- TaN [P6̄m2], WC-type structure, under a constant hydrostatic pressure of 4 GPa, in tension along [2-1-10], other stresses relaxed, stress and strain counted from the hydrostatic state: DFT (r2SCAN) bond distance r_Ta–N (bond with the largest elongation, ε_tensile = 12.5%) 2.314 angstrom, bond distance r_Ta–N (bond with the largest elongation, ε_tensile = 15%) 2.334 angstrom, bond distance r_Ta–N (bond with the largest elongation, ε_tensile = 17.5%) 2.354 angstrom, bond distance r_Ta–N (bond with the largest elongation, ε_tensile = 20%) 2.374 angstrom, bond distance r_Ta–N (bond with the largest elongation, ε_tensile = 22.5%) 2.392 angstrom, bond distance r_Ta–N (bond with the largest elongation, ε_tensile = 25%) 2.408 angstrom